Computed values

(10-10) La2Pd3Zn6 surface (space group P-62m), 19.8-Å-thick slab
functional: mTASK
N(E) within ~0.2 eV of EF: 0.426 states/eV per atom

(110) ScZrZn2 surface (space group P4/mmm), 11.5-Å-thick slab
functional: HSE06
N(E) within ~0.2 eV of EF: 0.539 states/eV per atom

ScZr2Au6 (space group C2/m)
functional: r²SCAN
N(E) within ~0.2 eV of EF: 0.376 states/eV per atom

(100) Ca2Ni2Zn surface (space group Immm), 8.2-Å-thick slab
functional: LDA
N(E) within ~0.2 eV of EF: 0.576 states/eV per atom

(110) Pd2Ag2Al surface (space group I4/mmm), 8.2-Å-thick slab
functional: r2SCAN+SOC
remark: doubtful
N(E) within ~0.2 eV of EF: 0.253 states/eV per atom

(11-20) Sc2TeS surface (space group R3m), 7.5-Å-thick slab
functional: r2SCAN+rVV10
N(E) within ~0.2 eV of EF: 0.769 states/eV per atom

Zr6FeCo5 (space group Cmmm), (010) surface, 20.0 Å film
functional: r²SCAN
N(E) within ~0.2 eV of EF: 0.579 states/eV per atom
spin polarisation of the electronic states near the Fermi level: 23.54 %
maximum atom-resolved spin moment: 1.572 μ_B

BaCo2B2 (space group I4/mmm)
functional: HSE06
N(E) within ~0.2 eV of EF: 0.220 states/eV per atom

HfAsP (space group P4/nmm)
functional: r²SCAN
N(E) within ~0.2 eV of EF: 0.327 states/eV per atom

(100) Sr2Ag2In surface (space group C2/c), 20.5-Å-thick slab
functional: r²SCAN
N(E) within ~0.2 eV of EF: 0.554 states/eV per atom

(010) TaSn2 surface (space group Fddd), 7.3-Å-thick slab
functional: GGA-PBEsol
N(E) within ~0.2 eV of EF: 0.681 states/eV per atom

In5Ge, (010) film, thickness ≈ 8 Å, Ga substituted for the outermost In
functional: SG4
remark: doubtful
N(E) within ~0.2 eV of EF: 0.418 states/eV per atom

(110) Mg4In2N surface (space group I4_1/amd), 4.6-Å-thick slab
functional: HISS
N(E) within ~0.2 eV of EF: 0.220 states/eV per atom

Rh2Pd3, (0001) film, ~11 Å thick ({111} of the parent cubic lattice)
functional: MS1
N(E) within ~0.2 eV of EF: 2.081 states/eV per atom

(100) SrMg2InSn surface (space group I4mm), 7.0-Å-thick slab
functional: BEEF-vdW
N(E) within ~0.2 eV of EF: 0.496 states/eV per atom

V8W (space group I4/mmm)
functional: HSEsol
N(E) within ~0.2 eV of EF: 1.124 states/eV per atom